Computed values

With HSE06, we obtain for polar orthorhombic (Pca21) ZrO2 with V on 3.12% of the cation sites and N on 1.56% of the anion sites (stress-free, one quasi-random Zr31VO63N cell, single domain, axis 1 the long one and 3 along the polarization as counted from fluorite) (remark: not checked against measurements) a piezoelectric constant e31 of -2.34 C/m2, a piezoelectric constant e32 of -1.91 C/m2, a piezoelectric constant e15 of -0.43 C/m2 and a piezoelectric constant e24 of 0.64 C/m2.